## Ba2IrZnO6 [Fm-3m]
PET-OMat-S (machine-learned potential) results
remark: not the ground state
lowest optical phonon at the zone centre (negative if imaginary): 104.2 cm⁻¹

## BaLa2Ni [R3m]
r²SCAN results
volume: 38 Å³/atom

## MnP-type NiSi, biaxially strained by +4.5% in the (001) plane, cell otherwise fixed
GGA-PBEsol results
electron-phonon coupling constant λ: 0.233
electrons' mean free path at 300 K: 12.78 nm

## CdHg2ZnTe4 [Amm2]
Stillinger-Weber (force field) results
bulk modulus: 45 GPa

## BaSrPt [I4mm], same cell size and shape as BaSrCu
GGA-PBEsol results
calculated band gap: 0.0 eV

## Hf3SnO8 [I-42m], +1.2% biaxial strain parallel to (001)
optB88-vdW results
calculated smallest direct gap: 3.688 eV

## TiNb2CN2 [P3m1]
GGA-PBEsol results
elastic constant C13: 112.2 GPa
elastic constant C33: 761.9 GPa
elastic constant C44: 97.17 GPa
largest spin moment on one atom: 0.277 μB
Poisson's ratio (Hill average): 0.275
longitudinal speed of sound in a polycrystal: 8.338 km/s

## NaAl2S3I [Cm], -0.75% biaxial strain parallel to (001)
r²SCAN results
energy relative to the unstrained cell: 0.660 meV/atom
mean in-plane stress, positive in tension: -0.537 GPa

## Cs2KIrBr6 [Fm-3m]
HSE results
volume: 36 Å³/atom

## IrNiCu4 [P4/mmm]
SevenNet-l3i5 (machine-learned potential) results
volume: 12 Å³/atom

## AlIn3NP3 [Cm]
PET-MAD-S 1.6 (machine-learned potential) results
volume: 21 Å³/atom

## TaZnAl2 [I-4m2]
SevenNet-0 (machine-learned potential) results
lowest optical phonon at the zone centre (negative if imaginary): 102.8 cm⁻¹